## adsorbed NH3 on Si-terminated CoSi2(111)
rev-vdW-DF2 results
change in zero-point energy upon adsorption: 0.11 eV
net atoms-in-molecules (AIM) charge of the adsorbate: 0.02 e
change in work function due to adsorption of one adsorbate per 1.12 nm²: -1.06 eV
largest harmonic frequency of the adsorbed species: 3398 1/cm

## adsorbed HCl on Si-terminated NiSi2(111)
rev-vdW-DF2 results
change in zero-point energy upon adsorption: 0.02 eV
net atoms-in-molecules (AIM) charge of the adsorbate: -0.07 e
change in work function due to adsorption of one adsorbate per 1.15 nm²: 0.36 eV
largest harmonic frequency of the adsorbed species: 2603 1/cm

## Mo(110) with adsorbed cyclo-C(CH2CH3)CH2CH2CH2CH2CH
rev-vdW-DF2 results
change in zero-point energy upon adsorption: -0.12 eV
net atoms-in-molecules (AIM) charge of the adsorbate: -0.69 e
change in work function due to adsorption of one adsorbate per 1.12 nm²: -1.04 eV
largest harmonic frequency of the adsorbed species: 3011 1/cm

## HCN adsorbed on Al/Ir-terminated IrAl(110)
rev-vdW-DF2 results
change in zero-point energy upon adsorption: 0.05 eV
net atoms-in-molecules (AIM) charge of the adsorbate: -1.04 e
change in work function due to adsorption of one adsorbate per 1.02 nm²: -0.35 eV
largest harmonic frequency of the adsorbed species: 3022 1/cm

## AlH(CH3)2 adsorbed on Al/Ni-terminated NiAl(110)
rev-vdW-DF2 results
change in zero-point energy upon adsorption: 0.03 eV
net atoms-in-molecules (AIM) charge of the adsorbate: 0.18 e
change in work function due to adsorption of one adsorbate per 0.94 nm²: -0.11 eV
largest harmonic frequency of the adsorbed species: 2990 1/cm

## SiH(CH3)3 adsorbed on the Ir(111) surface
rev-vdW-DF2 results
change in zero-point energy upon adsorption: -0.04 eV
net atoms-in-molecules (AIM) charge of the adsorbate: 0.01 e
change in work function due to adsorption of one adsorbate per 1.03 nm²: -0.24 eV
largest harmonic frequency of the adsorbed species: 3019 1/cm

## adsorbed HBr on Al-terminated Al3Ta(110)
rev-vdW-DF2 results
change in zero-point energy upon adsorption: 0 eV
net atoms-in-molecules (AIM) charge of the adsorbate: -0.13 e
change in work function due to adsorption of one adsorbate per 1.4 nm²: 0.23 eV
largest harmonic frequency of the adsorbed species: 2035 1/cm

## H2O adsorbed on Co(0001)
rev-vdW-DF2 results
change in zero-point energy upon adsorption: 0.07 eV
net atoms-in-molecules (AIM) charge of the adsorbate: 0.01 e
change in work function due to adsorption of one adsorbate per 0.85 nm²: -0.61 eV
largest harmonic frequency of the adsorbed species: 3641 1/cm

## CH3CH2CH3 adsorbed on Mo/Si-terminated tetragonal MoSi2(110)
rev-vdW-DF2 results
change in zero-point energy upon adsorption: -0.01 eV
net atoms-in-molecules (AIM) charge of the adsorbate: -0.01 e
change in work function due to adsorption of one adsorbate per 1.25 nm²: -0.34 eV
largest harmonic frequency of the adsorbed species: 3006 1/cm

## cyclo[CH2CH2CH2CH2CH2CH2CHCH] adsorbed on Ru(0001)
rev-vdW-DF2 results
change in zero-point energy upon adsorption: -0.07 eV
net atoms-in-molecules (AIM) charge of the adsorbate: -0.26 e
change in work function due to adsorption of one adsorbate per 1.02 nm²: -1.11 eV
largest harmonic frequency of the adsorbed species: 2971 1/cm

## adsorbed NbCl4 on Si-terminated NbSi2(10-12)
rev-vdW-DF2 results
change in zero-point energy upon adsorption: 0.02 eV
net atoms-in-molecules (AIM) charge of the adsorbate: -1.32 e
change in work function due to adsorption of one adsorbate per 1.53 nm²: 0.21 eV
largest harmonic frequency of the adsorbed species: 256 1/cm

## N2 adsorbed on the silicon-terminated (021) face of the C49 polymorph of TiSi2 (a axis shortest, b axis longest)
rev-vdW-DF2 results
change in zero-point energy upon adsorption: 0.05 eV
net atoms-in-molecules (AIM) charge of the adsorbate: -2.61 e
change in work function due to adsorption of one adsorbate per 1.36 nm²: -0.06 eV
largest harmonic frequency of the adsorbed species: 719 1/cm

## NiCp(NO) adsorbed on Ni(111)
rev-vdW-DF2 results
change in zero-point energy upon adsorption: -0.02 eV
net atoms-in-molecules (AIM) charge of the adsorbate: -0.47 e
change in work function due to adsorption of one adsorbate per 0.85 nm²: -0.91 eV
largest harmonic frequency of the adsorbed species: 3156 1/cm

## PF3 adsorbed on Rh(111)
rev-vdW-DF2 results
change in zero-point energy upon adsorption: 0.05 eV
net atoms-in-molecules (AIM) charge of the adsorbate: 0.08 e
change in work function due to adsorption of one adsorbate per 1.01 nm²: 0.09 eV
largest harmonic frequency of the adsorbed species: 822 1/cm

## BH3 adsorbed on the Cu(111) surface
rev-vdW-DF2 results
change in zero-point energy upon adsorption: 0.04 eV
net atoms-in-molecules (AIM) charge of the adsorbate: -0.35 e
change in work function due to adsorption of one adsorbate per 0.9 nm²: -0.01 eV
largest harmonic frequency of the adsorbed species: 2225 1/cm

## AlH2F adsorbed on Al-terminated Al3Ti(110)
rev-vdW-DF2 results
change in zero-point energy upon adsorption: 0.04 eV
net atoms-in-molecules (AIM) charge of the adsorbate: -1.05 e
change in work function due to adsorption of one adsorbate per 1.4 nm²: 0.29 eV
largest harmonic frequency of the adsorbed species: 1831 1/cm